Q: What does RPBE//rev-vdW-DF2 give for the reaction TaNBr* + H* → TaN* + HBr* on N-terminated ε-TaN(10-11) (remark: probably too high; only an estimate, as no saddle converged)?
A: The reaction barrier referenced to the separately adsorbed reactants is 3.51 eV.

Task: estimate the PBE0-D3(BJ)//ωB97X-D3(BJ) result for the gas-phase ion-pair dissociation e⁻ + SiClBrI2 → SiBrI2⁺ + Cl⁻ + e⁻ (remark: not checked against measurements).
Answer: thermochemical threshold at 0 K 8.13 eV

Task: estimate the rev-vdW-DF2 result for incoming O atom adsorbed on Ru(10-15) with 5.9 O per nm² already on the surface (supercell area of 1.69 nm²) (remark: this method missed its lab check on clean surfaces; the search may have missed a lower arrangement of the layer).
Answer: energy of formation from H2O(g) and H2(g) 0.00 eV

Q: What does PBEsol ΔSCF on r2SCAN+rVV10 geometries give for a C atom (in C7H19HfN2O; bonded to 3 H and N; 3.1 Å above the adsorbate-free surface's top heavy atom) of the adsorbed product of the step O-Hf(NEtMe)3* + MeOH → O-Hf(NEtMe)2(OMe)* + HNEtMe (earlier: Hf(NEtMe)4 binds at O-H and loses NEtMe as HNEtMe) on α-cristobalite SiO2(101) surface with 4.9 single silanol groups per nm² (surface concentration Γ = 0.61 nm⁻²) (remark: its lab check passed, but had no case like this; the product may have lower forms)?
A: The C 1s XPS peak position on a binding-energy scale zeroed at the adsorbate-free surface's vacuum level and calibrated with one measured line is 291.06 eV.

Q: What does r2SCAN give for La,Gd-codoped m-Hf0.5Zr0.5O2 (P21/c), 3.12% La and 3.12% Gd per cation site, compensating V_O on 1.56% of O sites (cell and ions relaxed to zero stress, single Hf15Zr15LaGdO63 SQS cell) (remark: not checked against measurements)?
A: The smallest pseudocubic lattice constant is 5.157 Å, the pseudocubic lattice parameter bpc, with apc ≤ bpc ≤ cpc is 5.231 Å and the max(apc, bpc, cpc) is 5.334 Å.

Q: What does ωB97M-V/SMD//B3LYP-D4 give for the reaction of SiH3-OH with H3PO4 in water that breaks the Si-O bond (3 additional explicit water molecules, 1 M etchant, associative mechanism) (remark: this method missed its lab check; the change with temperature is unreliable)?
A: The Gibbs energy of activation at 80 °C taken as the largest increase from the reactants or any preceding minimum is 70.2 kJ/mol, the log10 k (Eyring, per bond, k in s⁻¹, 80 °C, 1 M etchant) is 2.5, the Gibbs energy of activation at 160 °C taken as the largest increase from the reactants or any preceding minimum is 84.8 kJ/mol and the log10 k (Eyring, per bond, k in s⁻¹, 160 °C, 1 M etchant) is 2.7.

Task: estimate the r2SCAN result for diffusion of the Ni self-interstitial along the (101) twin boundary in MnP-type NiSi (remark: not checked against measurements).
Answer: segregation energy referenced to the identical defect in bulk NiSi (negative values favor segregation) -1.58 eV

Task: estimate the HSE06-D3(BJ)//r2SCAN+rVV10 result for bis(cyclopentadienyl)ruthenium adsorbed on H/4H-SiC(0001) (one H on every first-layer Si) (surface cell area 0.98 nm²) (remark: not checked against measurements; on the hexagonally stacked one of this polytype's two terraces).
Answer: energy change on adsorption of the intact molecule (negative if bound) -0.54 eV

Q: What does LAK on r2SCAN geometries give for an O atom (bonded to 2 Ga and 1 Zn at 1.79 to 2.17 Å) in amorphous Ga-Zn oxide (Ga:Zn = 2:1) (defect-free, quenched sample 2) (remark: such values missed their lab check; a learned potential made the glass)?
A: The ¹⁷O C_Q is 3.92 MHz.

Q: What does ωB97M-V//ωB97X-D3(BJ) give for gaseous HfH2 (name: hafnium dihydride)?
A: The weight of Hf-centered 5d orbitals in the relaxed anion's excess-electron orbital is 90 %, the weight of Hf-centered 6s orbitals in the relaxed anion's excess-electron orbital is 5 %, the fraction of the relaxed anion's excess-electron orbital outside the occupied free-atom shells is 5 % and the excess-electron orbital RMS radius (optimised anion) is 1.6 Å.

Q: What does optB88-vdW//rev-vdW-DF2 give for (CH3)3CN adsorbed on Mo(321) (supercell area of 1.67 nm²) (remark: not checked against measurements; a forced packing, past saturation)?
A: The adsorbate formation energy, averaged over all adsorbates at 4.8/nm², with respect to CH4(g), NH3(g) and H2(g) is 1.62 eV and the adsorbate formation energy, averaged over all adsorbates at 5.4/nm², with respect to CH4(g), NH3(g) and H2(g) is 2.12 eV.

Q: What does LC-ωPBE-D3(BJ)/SMD//B3LYP-D4 give for the attack of aqueous F⁻, accompanied by NH4⁺, on SiO2 (modeled by the Si(OH)F2-OSiH3 cluster) with rupture of the Si–O bond (explicit solvation by 3 extra waters, 1 molar etchant in preassociated form, associative channel) (remark: this method missed its lab check; the change with temperature is unreliable)?
A: The log10 of the Eyring rate constant per bond (s⁻¹) at 80 °C and 1 M preassociated etchant is 4.2.

Task: estimate the RPBE on rescaled rev-vdW-DF2 geometries result for a single indium solute atom on a substitutional site 4.4 Å below the (110) surface of tungsten (remark: the same calculation in rev-vdW-DF2 missed its lab check on pure metals).
Answer: In-on-W defect formation energy E_f (chemical potentials: gas-phase InH3 − 3/2 H2 for In, elemental solid for W) 0.34 eV

Task: estimate the LAK on r2SCAN geometries result for an O atom (bonded to 1 In, 1 Ga and 2 Zn at 1.95 to 2.22 Å) in amorphous multicomponent oxide with In, Ga and Zn cations in a mole ratio of 3:1:2 (defect-free quenched configuration #3) (remark: such values missed their lab check; a learned potential made the glass).
Answer: ¹⁷O C_Q -2.42 MHz

Task: estimate the ωB97M-V without VV10//ωB97X-D3(BJ) result for gaseous BCl3(PH3) (name: trichloro(phosphine)boron).
Answer: magnitude of the dipole moment 5.57 D

Q: What does PBEsol + transition-state theory with r2SCAN vibrations give for the copper vacancy on the (20-1)-oriented surface of C2/m-structured CuAl with both Al and Cu in the terminating layer (top atoms rearranged to the lowest-energy geometry found in the as-cut cell, unit cell with β = 125°) (remark: the same calculation in r2SCAN missed its lab check on pure metals' adatoms; this form of the face wouldn't be stable in equilibrium)?
A: The log₁₀(D∥ / cm² s⁻¹) of the defect at 300 °C, parallel to [0-10] is -8.9.